Computed values

Ta2GaC(0001) (P6_3/mmc)/LiZn(111) (Fd-3m) was studied in r2SCAN+rVV10, where its separation work equals 2.67 J/m², its shortest interfacial contact distance equals 2.72 Å and its Φ(film) − Φ(substrate) equals 2.03 eV.